{"compound": "HfZr3Si4O4", "space_group": "I4mm, tetragonal", "method": "MACE-MPA-0 (machine-learned potential)", "remark": "without LO-TO splitting", "top optical phonon [cm-1]": 483}
{"compound": "Hg2SSe", "space_group": "P3m1", "method": "Stillinger-Weber (force field)", "remark": "without LO-TO splitting", "top optical phonon [cm-1]": 341}
{"compound": "InGaAl2N4", "space_group": "I-4, tetragonal", "system": "+1.2% [100] uniaxial strain", "method": "r2SCAN+D3(BJ)-ATM", "remark": "without LO-TO splitting", "top optical phonon [cm-1]": 723}
{"compound": "WMo3Te8", "space_group": "Imm2, orthorhombic", "method": "rVV10", "remark": "without LO-TO splitting", "top optical phonon [cm-1]": 272}
{"compound": "NbTaMo2", "space_group": "Fm-3m, cubic", "method": "DFT-PBEsol", "remark": "without LO-TO splitting", "top optical phonon [cm-1]": 251}
{"compound": "B2 TiRu", "space_group": "Pm-3m, cubic", "system": "(001) biaxial strain, ε_∥ = -2.4%, ε_⊥ = 0", "method": "DFT-PBE", "remark": "without LO-TO splitting", "top optical phonon [cm-1]": 246}
{"compound": "PbSe", "system": "sheet", "method": "DFT-PBEsol", "remark": "without LO-TO splitting", "top optical phonon [cm-1]": 171}
{"compound": "Co3Pd3Ni2", "space_group": "Pmm2, orthorhombic", "method": "EAM (force field)", "remark": "without LO-TO splitting", "top optical phonon [cm-1]": 267}